## Th₂FeB₁₀ (Pbam, #55), (201) surface plane, outermost layer 2 B, subsurface B
DFT-r2SCAN results
outer atoms move out from slab middle (B): -0.15 Å